We ran r²SCAN+U+rVV10 on Co(CO3)(O2) (P1) and found that its E_f is -0.95 eV atom⁻¹.
We ran r²SCAN on intermetallic CaCo2In5 (Immm) and found that its E_f is -0.07 eV atom⁻¹.
We ran r²SCANh on A15 Ti3Ir (Pm-3n) and found that its E_f is -0.64 eV atom⁻¹.
We ran r²SCAN on La4SnSi3 (Cm) and found that its E_f is -0.81 eV atom⁻¹.
When the calcium vanadium oxide CaV2O6 (C2/m) is calculated with r²SCAN0, the E_f is -2.83 eV atom⁻¹. In experiments on it, the formation enthalpy is -2335.5 kJ/mol (298 K).
When Pu2(CN2)N2 (P-3m1) is calculated with r²SCAN, the E_f is -1.09 eV atom⁻¹.
We ran PBE0 on VCo3 (P63/mmc) and found that its E_f is -0.07 eV atom⁻¹.
We ran r²SCAN+rVV10 on Ba4AgSbI2 (P2/m) and found that its E_f is -1.25 eV atom⁻¹.
We ran r²SCAN+U+rVV10 on the cesium nickel iodide Cs2NiI4 (P4/mmm) and found that its E_f is -1.01 eV atom⁻¹.
When RbY6C2Br12 (P-1) is calculated with r²SCAN+rVV10, the E_f is -1.90 eV atom⁻¹.
When NaV2O4 (C2/c) is calculated with r²SCAN0, the E_f is -2.72 eV atom⁻¹.
We ran r²SCAN+rVV10 on Ba4AgI5 (Immm) and found that its E_f is -1.54 eV atom⁻¹.